First-principles data

Co10 Ta3 V3 in #44 was studied in PBEsol, where its energy of formation equals -0.19 eV/atom.

Within BEEF-vdW, La4 Se5 Sr1 in #139 (remark: doubtful: it includes the strain energy of another functional's geometry) is found to have an energy of formation of -1.99 eV/atom.